Computed values

When the (010) surface of Pd3NiZn2 (Cmmm) (thickness t = 12.7 Å) is calculated with HISS, the calculated band gap is 0.00 eV.
We ran LAK on V6AsP (Pm-3) and found that its calculated band gap is 0.00 eV.